Task: estimate the DFT-PBE result for Mo2AsP (space group P-6m2).
Answer: average DOS within approximately ±0.2 eV of the Fermi level 0.457 states/eV per atom and average vF 5.428 10⁵ m/s